When gaseous Rh(thd) (name: (2,2,6,6-tetramethyl-3,5-heptanedionato)rhodium) is calculated with binary-encounter-Bethe (BEB) theory on G0W0 levels//ωB97X-D3(BJ) (remark: not checked against measurements; a ground state's spin is unsure; spin-contaminated), the maximum total electron-impact ionization cross section is 42.2 Å² and the position of the maximum in the electron ionisation cross-section is 74 eV.
When gaseous ScCl3(C2H4) (name: trichloro(ethylene)scandium) is calculated with binary-encounter-Bethe (BEB) theory on G0W0 levels//ωB97X-D3(BJ) (remark: not checked against measurements), the maximum total electron-impact ionization cross section is 19.0 Å² and the position of the maximum in the electron ionisation cross-section is 70 eV.
We ran binary-encounter-Bethe (BEB) theory on G0W0 levels//ωB97X-D3(BJ) on gaseous WOBr2 (name: dibromooxotungsten) (remark: not checked against measurements; a ground state's spin is unsure) and found that its maximum total electron-impact ionization cross section is 14.6 Å² and its position of the maximum in the electron ionisation cross-section is 68 eV.
We ran binary-encounter-Bethe (BEB) theory on G0W0 levels//ωB97X-D3(BJ) on gaseous SiOCl2 (name: dichlorooxosilicon) (remark: this method missed its lab check) and found that its maximum total electron-impact ionization cross section is 10.5 Å².